Computed values

formula, symmetry, system, method, result
tetragonal Ta₂Pd₃, "I4/mmm, No. 139", "tungsten replacing tantalum (WTa), substitution level 1/10", r²SCAN, unit-cell edge length a 2.813 angstrom; lattice parameter c 19.94 angstrom; mean dopant-site bond length (CN = 12) 2.785 angstrom; change in average atomic volume -0.521 %
orthorhombic BaCo₂Ga₃, "Cmcm, No. 63", "neutral gallium antisite on the cobalt site (GaCo), 24-atom host supercell", r²SCAN, DOS within ~0.4 eV of EF 0.648 states/eV per atom